Simulation summary

Within transition-state theory on optB88-vdW//r2SCAN+rVV10, bis(ethylcyclopentadienyl)ruthenium adsorbed on a full inhibitor layer of butanethiol (bound by BuSH + OH* → C4H9S* + H2O; 5.6 per nm²) on Cu2O(100) with 5.6 bridging OH per nm² (a model of copper's native oxide) (1.43 nm² cell) (remark: not checked against measurements; crowded by its periodic images; with estimated vibrations) is found to have a log10 of the rate constant of molecular desorption in s⁻¹ (150 °C) of 10.8 and a log10 of the rate constant of molecular desorption in s⁻¹ (250 °C) of 12.3.
MoCl5 adsorbed on fully OH-covered 4H-SiC(0001) with one OH on each top Si site (0.98 nm² of surface per supercell) was studied in transition-state theory on r2SCAN+rVV10 (remark: not checked against measurements; on the hexagonally stacked one of this polytype's two terraces), where its log10 of the rate constant of molecular desorption in s⁻¹ (150 °C) equals 12.3.
(ethylcyclopentadienyl)(pyrrolyl)ruthenium adsorbed on a full inhibitor layer of acetic acid (bound by AcOH → C2H3O2* + ½ H2; 7.6 per nm²) on pristine Ru(0001) (1.57 nm² of surface per supercell) was studied in transition-state theory on optB88-vdW//r2SCAN+rVV10 (remark: not checked against measurements; with estimated vibrations), where its log10 of the rate constant of molecular desorption in s⁻¹ (150 °C) equals 11.0 and its log10 of the rate constant of molecular desorption in s⁻¹ (250 °C) equals 12.3.
HfCl4 adsorbed on a full inhibitor layer of bis(dimethylamino)dimethylsilane (bound by SiMe2(NMe2)2 → SiC4H12N* + C2H6N*; 1.3 per nm²) on pristine W(110) (1.48 nm² of surface per supercell) was studied in transition-state theory on optB88-vdW//r2SCAN+rVV10 (remark: not checked against measurements; it binds more strongly between the inhibitors; rates may be too high at low temperature; with estimated vibrations), where its log10 of the rate constant of molecular desorption in s⁻¹ (150 °C) equals 11.6 and its log10 of the rate constant of molecular desorption in s⁻¹ (250 °C) equals 12.5.